Calculated properties

CaIrGe3 in I4mm, No. 107 | LDA | energy of formation -0.57 eV/atom
Sr2CaInN in P4/mmm, No. 123 | r²SCAN | energy of formation -0.65 eV/atom